rubidium chloride RbCl₂ (space group #139); DFT (PBEsol); atomic volume 34 A^3/atom
indium cobalt fluoride InCoF₆ (space group #148); PBEsol+SOC; magnetic moment 0.5 μB per atom
intermetallic LuZr₃In₂ (space group #164), lattice parameters set to HfZr₃In₂ values; DFT (PBEsol); theoretical band gap 0.0 eV
zincblende SiGe, (111)-plane biaxial strain: +1%; GFN1-xTB (tight binding); strain energy per atom 2.196 meV atom⁻¹; mean in-plane stress σ∥ (positive = tensile) 1.512 GPa
ZrZnSn2 (space group P4/mmm); DFT (PBEsol); incompressibility 90 GPa
perovskite KZnF3 (space group Pm-3m); PET-MAD-S 1.6 (machine-learned potential); formation energy from the elements -2.9 eV per atom
intermetallic FeIr₃ (space group #69); DFT-LDA; magnetic moment 0.4 μB per atom
GaAl2N3 (space group Imm2), at 20 GPa; r2SCAN+D3(BJ); atomic volume 10 A^3/atom
Ag₂In₂SeSTe₂ (space group #1); DFT (PBEsol); formation energy from the elements -0.3 eV per atom
Li2ScO6I (space group R-3), at 8 GPa; DFT (PBEsol); static dielectric constant κ 18
Al₃As₂Sb (space group #119), at a pressure of 2 GPa; DFT (PBEsol) (remark: without LO-TO splitting); highest optical phonon frequency at Γ 376 cm^-1
CaWSeO₃ (space group #1); DFT (PBEsol); formation energy from the elements -2.1 eV per atom
indium gallium aluminum phosphide InGaAl₂P₄ (space group #8), (001)-plane biaxial strain: -4.5%; MACE-MPA-0+D3(BJ) (machine-learned potential); strain energy per atom 37.05 meV atom⁻¹; mean in-plane stress σ∥ (positive = tensile) -6.123 GPa
intermetallic CoNiCd₂ (space group #123); PBEsol+SOC (remark: doubtful); magnetic moment 0.3 μB per atom
lead tin zinc selenide PbSn₂ZnSe₄ (space group #8); DFT-LDA; formation energy from the elements -0.5 eV per atom
Ag3AuSe2 (space group R32); PET-MAD-S 1.6 (machine-learned potential); Voigt–Reuss–Hill shear modulus 7.40 GPa; modulus of elasticity (Hill average) 21.14 GPa; elastic constant C11 52.60 GPa; elastic constant C12 40.73 GPa; elastic constant C13 39.23 GPa; elastic constant C33 139.1 GPa
barium yttrium silver sulfide Ba₂YAg₅S₆ (space group #12), (010)-plane biaxial strain: +0.5%; PET-MAD-S 1.6 (machine-learned potential); strain energy per atom 0.384 meV atom⁻¹; mean in-plane stress σ∥ (positive = tensile) 0.516 GPa
tantalum cobalt silicide Ta₄CoSi (space group #97); r2SCAN+rVV10; atomic volume 16 A^3/atom
indium sulfide In₂S₃ (space group #12), lattice parameters set to Sc₂S₃ values; DFT (PBEsol); theoretical band gap 0.7 eV [observed: unstrained In2S3 (β, I41/amd): band gap 2.0 eV (direct)]
scandium zirconium silicide ScZr₂Si (space group #119); DFT (PBEsol); density of states within about 0.2 eV of the Fermi energy 0.935 states/eV per atom; average Fermi velocity 2.880 10⁵ m/s; Voigt–Reuss–Hill shear modulus 39.14 GPa; modulus of elasticity (Hill average) 104.1 GPa; elastic constant C11 137.2 GPa; elastic constant C12 119.7 GPa
ZnTeO₄ (space group #13), (010)-plane biaxial strain: +2.4%; MACE-MPA-0 (machine-learned potential); strain energy per atom 9.307 meV atom⁻¹; mean in-plane stress σ∥ (positive = tensile) 5.181 GPa
intermetallic Fe₂AlGa₃ (space group #5); DFT (PBEsol) (remark: doubtful); Voigt–Reuss–Hill shear modulus 81.93 GPa; modulus of elasticity (Hill average) 204.4 GPa; highest Γ-point phonon frequency of the simulation cell 394.5 cm^-1; νH 0.247; longitudinal acoustic velocity (polycrystalline average) 5.667 km/s; shear sound speed (polycrystalline) 3.284 km/s
RbLi₂InBr₅Cl (space group #1), at a pressure of 1 GPa; r2SCAN+rVV10; atomic volume 29 A^3/atom
InGa₄PAs₄ (space group #160), at a pressure of 2 GPa; HSE06 hybrid DFT; lattice constant a 4.008 angstrom; c-axis lattice parameter 49.32 angstrom; mass density 5.261 g/cm³; average nearest-neighbour interatomic distance 2.429 angstrom; shortest In–neighbor distance in the first coordination shell 2.539 angstrom; maximum distance from In to its first-shell neighbors 2.608 angstrom
intermetallic V₃Mo₅ (space group #123), biaxially strained by -1.5% in the (001) plane, cell otherwise fixed; r2SCAN meta-GGA (remark: without LO-TO splitting); highest optical phonon frequency at Γ 317 cm^-1
zinc hafnium nitride ZnHfN₂ (space group #166); DFT-LDA (remark: without LO-TO splitting); highest optical phonon frequency at Γ 653 cm^-1
intermetallic Mo₂Fe (space group #164), at a pressure of 2.5 GPa; r2SCAN meta-GGA; magnetic moment 0.8 μB per atom
Ga₃Al₂N₄P (space group #8); mBJ; theoretical band gap 1.4 eV
intermetallic AgPdSn₂ (space group #123), lattice parameters set to AgInSn₂ values; DFT (PBEsol); density of states within about 0.2 eV of the Fermi energy 0.450 states/eV per atom; average Fermi velocity 7.183 10⁵ m/s
intermetallic IrCuAl₆ (space group #123); r2SCAN meta-GGA; mass density 6.043 g/cm³; average nearest-neighbour interatomic distance 2.708 angstrom; lattice constant a 5.434 angstrom; c-axis lattice parameter 3.886 angstrom; average distance from the Ir site to its 12 nearest neighbors 2.733 angstrom
intermetallic LiPd₂Ni₉ (space group #164), lattice parameters set to LiPd₂Cu₉ values; r2SCAN meta-GGA (remark: without LO-TO splitting); highest optical phonon frequency at Γ 407 cm^-1
Ni4AuIn3 (space group P4/mmm); r2SCAN meta-GGA; formation energy from the elements -0.1 eV per atom